Calculated properties

hydroxylated monoclinic HfO2(-111), with 2.3 terminal OH and 2.3 bridging OH per nm², MoOCl4 adsorbed, 1.31 nm² cell / optB88-vdW//r2SCAN+rVV10 (remark: not checked against measurements; includes a surface proton's move; the adsorbed molecule has a nearly broken bond) / E_ads of the molecule (negative = bound) -2.39 eV
clean TiN(100) surface, inhibitor layer of 2,2,6,6-tetramethyl-3,5-heptanedione (enol) (bound by Hthd → C11H19O2* + ½ H2), 1.78 nm² supercell / r2SCAN+rVV10 (remark: this method missed its lab check on layers' densities and losses) / saturation packing density, limited by available sites or by a loss of over 1.5 eV in energy gain relative to the first molecule 1.7 molecules per nm²